{"formula": "monoclinic Sn₇Si₉", "sg": "Cm, monoclinic", "case": "neutral missing Sn atom (site 5 of 7), 48 atoms per supercell", "xc": "r2SCAN", "largest displacement magnitude among host-lattice atoms [Å]": 2.108}
{"formula": "tetragonal V₂CoPd", "sg": "P4/mmm, tetragonal", "xc": "SevenNet-l3i5 (machine-learned potential)", "lowest optical phonon frequency at Γ (imaginary shown as negative) [cm^-1]": 101.1}
{"formula": "MnTa2S6", "sg": "C2/m", "case": "sheet, 2 layers", "xc": "HSE06+D3(BJ)", "calculated electronic band gap [eV]": 0.0}
{"formula": "orthorhombic YScCu₂O₂TeSe", "sg": "Imm2, orthorhombic", "xc": "SevenNet-0 (machine-learned potential)", "atomic volume [Å3/atom]": 17}
{"formula": "tetragonal FePt₂", "sg": "I4/mmm, tetragonal", "case": "(001) slab, 11.3-Å-thick slab", "xc": "LDA", "remark": "doubtful: it includes the strain energy of another functional's geometry", "γ_surf [J m⁻²]": 2.3}
{"formula": "monoclinic MnFe₂Ni₃", "sg": "C2/m, monoclinic", "case": "(100) slab, 7.4-Å-thick slab", "xc": "SOGGA", "calculated electronic band gap [eV]": 0.0}
{"formula": "Hf3TiSe5Te3", "sg": "P3m1", "case": "Sb substituting for Se (site 5 of 5), 20% Sb", "xc": "TASK", "density of states within about 0.4 eV of the Fermi energy [states/eV per atom]": 0.234}
{"formula": "Sc4RuZn", "sg": "P4/mmm", "case": "neutral Zn-on-Ru antisite, 24-atom cell, from the pure elements", "xc": "HSE06", "remark": "doubtful: it includes the strain energy of another functional's geometry", "energy of formation [eV]": 1.3}
{"formula": "Heusler TiPd₂Al", "sg": "Fm3̄m, cubic", "xc": "SOGGA", "remark": "doubtful: it includes the strain energy of another functional's geometry", "heat of formation [eV/atom]": -0.8}
{"formula": "tetragonal Ni₅Ga₂Si", "sg": "I4/mmm, tetragonal", "xc": "r2SCAN", "density of states within about 0.2 eV of the Fermi energy [states/eV per atom]": 0.460}
{"formula": "Sr2LaTaO6", "sg": "P21/c", "xc": "r2SCAN", "unit-cell edge length a [Å]": 5.889, "unit cell dimension b [Å]": 6.069, "lattice parameter c [Å]": 10.25}
{"formula": "CsBeBr3", "sg": "R3m", "case": "Se substituting for Br, 1 in 27", "xc": "LDA", "remark": "doubtful: it includes the strain energy of another functional's geometry", "substitution energy E_sub [eV]": 3.0}
{"formula": "B-Nb₂O₅", "sg": "C2/c, monoclinic", "case": "Li-on-Nb substitution, substitution level 1/8", "experimental value": "undoped Nb2O5 (U3O8 type): band gap = 3.3 eV", "xc": "r2SCAN50", "remark": "doubtful", "calculated largest spacing between adjacent energy levels near the Fermi level [eV]": 5.899}
{"formula": "hexagonal CsVI₃", "sg": "P6₃/mmc, hexagonal", "case": "neutral missing I atom, 30 atoms per supercell", "xc": "HSE06", "remark": "not the ground state", "average displacement of first-nearest-neighbor atoms away from the defect site [Å]": 0.007, "largest displacement magnitude among host-lattice atoms [Å]": 0.188}
{"formula": "tetragonal SrPdP", "sg": "I4₁md, tetragonal", "xc": "PBEsol", "lowest optical phonon frequency at Γ (imaginary shown as negative) [cm^-1]": 102.9}
{"formula": "triclinic Tc₂PdPtO₈", "sg": "P1̄, triclinic", "xc": "SevenNet-0 (machine-learned potential)", "incompressibility [GPa]": 200}